Simulation summary

crystal & space group & system & method & result \\
\hline
Sc₂VON₂ & P2₁/m & NSP calculation & r²SCAN & density 4.97 g/cm³; cohesive energy 6.44 eV/atom; states at Fermi level 0.16 per eV per atom \\
CuSnP & P4/nmm & - & r²SCAN+rVV10 & density 6.39 g/cm³; energy above competing phases 192 meV/atom; cohesive energy 3.62 eV/atom; states at Fermi level 0.45 per eV per atom \\
Lu2BeO4 & Fddd & - & HSE & calculated band gap 5.1 eV \\
Sc₄Zr₅S₉ (202̄3) & P6̄m2 & - & r²SCAN+rVV10 & surface energy 1.6 J/m2 \\
Cr₆GaGe (210) & Pm3̄ & - & r²SCAN & surface energy 1.6 J/m2 \\
YV₆W & I4/mmm & - & r²SCAN & volume 16 Å³/atom \\
AgScZrTe₄ & P2/m & - & r²SCAN+rVV10 & volume 28 Å³/atom \\
YZrMn₂C₂ & P4̄m2 & - & r²SCAN+rVV10 & density 5.69 g/cm³; energy above competing phases 139 meV/atom; cohesive energy 5.83 eV/atom; states at Fermi level 0.35 per eV per atom \\